Calculated properties

Task: estimate the PBE+U result for MgFe3O2F6 [P2_1/c].
Answer: a 5.682 Å, lattice constant b 4.811 Å, lattice parameter c 10.44 Å and β angle of the conventional unit cell 96.30 deg

Task: estimate the DFT (r2SCAN) result for KCoF4 [Amm2].
Answer: magnetization M 0.22 Bohr magnetons per atom